crystal & system & method & remark & core-level Mo 3d binding-energy shift (relative to the same atom without the defect) [eV] \\
\hline
monoclinic HfO$_2$(010) film contacted on both sides by Mo(110) & Mo atom (bonded to 1 O at 2.23 Å, 9 Mo at 2.65 to 3.32 Å and 1 Al at 2.71 Å; bonded to the added Al; in the electrode's outer plane) at Al on Mo's site (in the electrode's outer plane) in a stack & r²SCAN ΔSCF & atoms' shifts narrowly missed their lab check; one small model of the interface & -0.16 \\